compound	space group	functional	near-Fermi-level density of states (DOS, window half-width ≈ 0.2 eV) [states/eV per atom]
CaAg2In	P6_3/mmc	r2SCAN	0.403